formula	system	method	remark	energy relative to the wurtzite phase [meV per formula unit]
rock salt AlN with P on 8.33% of the anion sites	σ = 0, Al$_{48}$P$_4$N$_{44}$ supercell	DFT-LDA	the same calculation in r2SCAN+rVV10 missed its lab check	334.2
zinc blende GaN with Be on 12.5% of the cation sites and Sn on 12.5% of the cation sites	stress-free, one quasi-random Ga36Be6Sn6N48 cell	DFT (PBEsol)	not checked against measurements	-15.6
GaN in the NaCl (B1) structure containing 8.33% zinc and 8.33% germanium on the metal sites	0 GPa, Ga$_{40}$Zn$_4$Ge$_4$N$_{48}$ quasirandom supercell, single configuration	DFT-LDA	the same calculation in r2SCAN+rVV10 missed its lab check	820.2
layered hexagonal (held flat) AlN with Be on 8.33% of the cation sites and Si on 8.33% of the cation sites	stress-free, one quasi-random Al40Be4Si4N48 cell	r2SCAN meta-GGA	not checked against measurements	250.6
layered hexagonal (held flat) AlN with Ga on 12.5% of the cation sites and Lu on 12.5% of the cation sites	stress-free, one quasi-random Al36Ga6Lu6N48 cell	DFT (PBEsol)	not checked against measurements	193.3
AlN in the NaCl (B1) structure containing 8.33% magnesium and 8.33% germanium on the metal sites	0 GPa, Al$_{40}$Mg$_4$Ge$_4$N$_{48}$ quasirandom supercell, single configuration	HSE06 on r²SCAN+rVV10 geometries	the same calculation in r2SCAN+rVV10 missed its lab check	308.3
Ca-doped rocksalt ZnS with 25% of the cation sites substituted	0 GPa, Zn$_{36}$Ca$_{12}$S$_{48}$ quasirandom supercell, single configuration	HSE06 on r²SCAN+rVV10 geometries	the same calculation in r2SCAN+rVV10 missed its lab check	290.3
zinc-blende Al$_{0.75}$Sc$_{0.25}$N co-doped with 2.08% Si on the cation sublattice and 2.08% C on the anion sublattice	0 GPa, Al$_{35}$Sc$_{12}$SiCN$_{47}$ quasirandom supercell, single configuration	r2SCAN meta-GGA	not checked against measurements	93.7
zb-GaN:Ca,Nb with Ca on 25% and Nb on 12.5% of cation sites	0 GPa, Ga$_{30}$Ca$_{12}$Nb$_6$N$_{48}$ quasirandom supercell, single configuration	r²SCAN+rVV10	not checked against measurements	36.6
cubic (B1) AlN with 18.8% Be on the cation sublattice and 6.25% compensating vacancies on the N sublattice	0 GPa, Al$_{39}$Be$_9$N$_{45}$ quasirandom supercell, single configuration	r2SCAN meta-GGA	the same calculation in r2SCAN+rVV10 missed its lab check	336.7
AlN in the flat-layer P6_3/mmc-type hexagonal structure (planarity imposed), with Mg on 37.5% and Mo on 12.5% of cation sites	0 GPa, Al$_{24}$Mg$_{18}$Mo$_6$N$_{48}$ quasirandom supercell, single configuration	r²SCAN+rVV10	not checked against measurements; an electronic state is unsure; a structure has almost no gap, so the k-mesh may be too coarse; a structure wasn't relaxed in its final electronic state; sensitive to the k-mesh or electronic state	13.1
flat-constrained layered hexagonal ZnO with 8.33% S substitution on the anion sublattice	σ = 0, Zn$_{48}$O$_{44}$S$_4$ supercell	HSE06 on r²SCAN+rVV10 geometries	not checked against measurements	171.1
ZnO in the flat-layer P6_3/mmc-type hexagonal structure (planarity imposed), with Li on 8.33% and B on 8.33% of cation sites	0 GPa, Zn$_{40}$Li$_4$B$_4$O$_{48}$ quasirandom supercell, single configuration	DFT (PBEsol)	not checked against measurements	166.7
zb-GaN:Zn,Mo with Zn on 25% and Mo on 8.33% of cation sites	0 GPa, Ga$_{32}$Zn$_{12}$Mo$_4$N$_{48}$ quasirandom supercell, single configuration	DFT-LDA	not checked against measurements; an electronic state is unsure; a structure has almost no gap, so the k-mesh may be too coarse	-37.8
AlN in the flat-layer P6_3/mmc-type hexagonal structure (planarity imposed), with Be on 8.33% and Sn on 8.33% of cation sites	0 GPa, Al$_{40}$Be$_4$Sn$_4$N$_{48}$ quasirandom supercell, single configuration	DFT (PBEsol)	not checked against measurements	224.8
Al$_{0.67}$Sc$_{0.33}$N in the NaCl (B1) structure containing 2.08% zinc and 2.08% silicon on the metal sites	0 GPa, Al$_{30}$Sc$_{16}$SiZnN$_{48}$ quasirandom supercell, single configuration	HSE06 on r²SCAN+rVV10 geometries	the same calculation in r2SCAN+rVV10 missed its lab check	131.6
layered hexagonal (held flat) Al0.75Sc0.25N with Si on 4.17% of the cation sites and C on 4.17% of the anion sites	stress-free, one quasi-random Al34Sc12Si2C2N46 cell	r²SCAN+rVV10	not checked against measurements	141.5
zb-AlN:Be,Si with Be on 25% and Si on 25% of cation sites	0 GPa, Al$_{24}$Be$_{12}$Si$_{12}$N$_{48}$ quasirandom supercell, single configuration	r2SCAN meta-GGA	not checked against measurements	13.6
Al$_{0.67}$Sc$_{0.33}$N in the flat-layer P6_3/mmc-type hexagonal structure (planarity imposed), with Ca on 4.17% and Ti on 4.17% of cation sites	0 GPa, Al$_{28}$Sc$_{16}$Ti$_2$Ca$_2$N$_{48}$ quasirandom supercell, single configuration	DFT-LDA	not checked against measurements	14.2
rock salt Zn0.67Mg0.33O with Li on 8.33% of the cation sites and compensating vacancies on 4.17% of the O sites	stress-free, one quasi-random Zn28Mg16Li4O46 cell	DFT-LDA	the same calculation in r2SCAN+rVV10 missed its lab check	-11.2
layered hexagonal (held flat) AlN with Mg on 25% of the cation sites and Zr on 25% of the cation sites, with the dopants confined to every second basal plane	σ = 0, Al$_{24}$Mg$_{12}$Zr$_{12}$N$_{48}$ supercell	DFT (PBEsol)	not checked against measurements	42.6
layered hexagonal (held flat) ZnO with Ca on 16.7% of the cation sites	stress-free, one quasi-random Zn40Ca8O48 cell	HSE06 on r²SCAN+rVV10 geometries	not checked against measurements	103.9
AlN in the flat-layer P6_3/mmc-type hexagonal structure (planarity imposed), with Ca on 4.17% and Sn on 4.17% of cation sites	0 GPa, Al$_{44}$Ca$_2$Sn$_2$N$_{48}$ quasirandom supercell, single configuration	HSE06 on r²SCAN+rVV10 geometries	not checked against measurements	231.9
zb-ZnO:Na,In with Na on 25% and In on 25% of cation sites	0 GPa, Zn$_{24}$Na$_{12}$In$_{12}$O$_{48}$ quasirandom supercell, single configuration	r2SCAN meta-GGA	not checked against measurements; a structure has almost no gap, so the k-mesh may be too coarse	49.3
zinc blende GaN with Ca on 16.7% of the cation sites and Nb on 8.33% of the cation sites	stress-free, one quasi-random Ga36Ca8Nb4N48 cell	DFT-LDA	not checked against measurements	84.5
GaN in the NaCl (B1) structure containing 16.7% beryllium and 16.7% germanium on the metal sites	0 GPa, Ga$_{32}$Be$_8$Ge$_8$N$_{48}$ quasirandom supercell, single configuration	DFT-LDA	the same calculation in r2SCAN+rVV10 missed its lab check	837.9
rock salt GaN with Zn on 4.17% of the cation sites and Sn on 4.17% of the cation sites	stress-free, one quasi-random Ga44Zn2Sn2N48 cell	r²SCAN+rVV10	this method missed its lab check	846.8
AlN in the NaCl (B1) structure containing 8.33% lithium and 16.7% hafnium on the metal sites	0 GPa, Al$_{36}$Hf$_8$Li$_4$N$_{48}$ quasirandom supercell, single configuration	DFT (PBEsol)	the same calculation in r2SCAN+rVV10 missed its lab check	73.0
layered hexagonal (held flat) AlN with Mg on 12.5% of the cation sites and Hf on 12.5% of the cation sites, with the dopants filling whole columns along c	σ = 0, Al$_{36}$Mg$_6$Hf$_6$N$_{48}$ supercell	DFT (PBEsol)	not checked against measurements	113.1
zinc blende GaN with Ca on 4.17% of the cation sites and Sn on 4.17% of the cation sites	stress-free, one quasi-random Ga44Ca2Sn2N48 cell	DFT-LDA	not checked against measurements	25.0
ZnS, layered hexagonal, buckling suppressed by constraint, Ca dopant on 33.3% of cation sites	0 GPa, Zn$_{32}$Ca$_{16}$S$_{48}$ quasirandom supercell, single configuration	r²SCAN+rVV10	not checked against measurements	152.0
rock salt Al0.75Sc0.25N with Mg on 8.33% of the cation sites and Hf on 8.33% of the cation sites	stress-free, one quasi-random Al28Sc12Hf4Mg4N48 cell	r²SCAN+rVV10	this method missed its lab check	50.0